Calculated properties

Compound  Case  Method  Shortest bond from adsorbate Ru to surface Ru [Å]  Minimum bond length from adsorbed-species carbon to surface ruthenium [Å]  Minimum bond length from adsorbed-species oxygen to surface ruthenium [Å]  max. C-C bond length (adsorbate) [Å]  Longest C–O bond in the adsorbed species [Å]  d_Ru–O of the adsorbed species [Å]
Ru(acac)(CO)(ads) on Ru(10-15)  acac: acetylacetonate  rev-vdW-DF2  2.49  2.22  1.96  1.51  1.35  2.11